rVV10 run on InSbSSe2 (space group P3m1) finished: lowest optical phonon frequency at Γ (imaginary shown as negative) = 35.91 cm⁻¹
r2SCAN meta-GGA run on GaCu2AsSe4 (space group I-42m) finished: lowest optical phonon frequency at Γ (imaginary shown as negative) = 46.69 cm⁻¹
r2SCAN meta-GGA run on InSb, +2.4% uniaxial deformation along [110] finished: lowest optical phonon frequency at Γ (imaginary shown as negative) = 169.0 cm⁻¹
DFT (PBEsol) run on Ca2LaLu (space group P4mm) finished: lowest optical phonon frequency at Γ (imaginary shown as negative) = 75.94 cm⁻¹
SevenNet-l3i5 (machine-learned potential) run on InCr2B2 (space group Cmmm), +4.5% uniaxial deformation along [010] finished: lowest optical phonon frequency at Γ (imaginary shown as negative) = 59.06 cm⁻¹
PET-OMat-S (machine-learned potential) run on Ti8Fe2ZnCd (space group I4/mmm), -0.75% uniaxial strain along [001] finished: lowest optical phonon frequency at Γ (imaginary shown as negative) = 102.4 cm⁻¹
MACE-MPA-0 (machine-learned potential) run on CuAgBa2As2 (space group P-6m2) finished: lowest optical phonon frequency at Γ (imaginary shown as negative) = 65.99 cm⁻¹
DFT (PBEsol) run on Sr3In4 (space group Immm) (remark: doubtful: it relaxed to a cell whose proportions differ from the given one's by over 8%) finished: lowest optical phonon frequency at Γ (imaginary shown as negative) = 40.14 cm⁻¹
DFT (PBEsol) run on In5GaN5As (space group P3m1) finished: lowest optical phonon frequency at Γ (imaginary shown as negative) = 24.14 cm⁻¹
DFT (PBEsol) run on Y2S2Se (space group Immm) finished: lowest optical phonon frequency at Γ (imaginary shown as negative) = 57.55 cm⁻¹, direction-averaged optical dielectric constant = 6.567, average κL at 300 K = 7.276 W/(m·K), mean κ_lat of the monoisotopic crystal at T = 300 K = 7.335 W/(m·K), long-wavelength index of refraction (isotropic average) = 2.562
DFT (PBEsol) run on Sn2YMg (space group P4/mmm) finished: lowest optical phonon frequency at Γ (imaginary shown as negative) = 85.81 cm⁻¹, basal-plane ρe-ph at 300 K = 14.76 micro-ohm cm, phonon-limited resistivity along the c axis at 300 K = 22.30 micro-ohm cm, electron-phonon mass enhancement parameter λ = 0.579, electron mean free path λ (300 K) = 7.081 nm
DFT (PBEsol) run on SnAuRuTi (space group I-4m2) finished: lowest optical phonon frequency at Γ (imaginary shown as negative) = 104.4 cm⁻¹
r2SCAN meta-GGA run on La4S2TeSeH4 (space group C2/m), +1.6% isotropic strain within the (001) plane finished: lowest optical phonon frequency at Γ (imaginary shown as negative) = 79.69 cm⁻¹, direction-averaged optical dielectric constant = 7.241, long-wavelength index of refraction (isotropic average) = 2.691
BEEF-vdW run on CdSiPBi (space group I212121) finished: lowest optical phonon frequency at Γ (imaginary shown as negative) = 28.82 cm⁻¹
r2SCAN meta-GGA run on Ca3Al2Se6 (space group R3) finished: lowest optical phonon frequency at Γ (imaginary shown as negative) = 42.21 cm⁻¹, direction-averaged optical dielectric constant = 4.774, long-wavelength index of refraction (isotropic average) = 2.185, birefringence (ne − no) = -0.025
HSE06 hybrid DFT run on LaYSi2 (space group Amm2) finished: lowest optical phonon frequency at Γ (imaginary shown as negative) = 135.3 cm⁻¹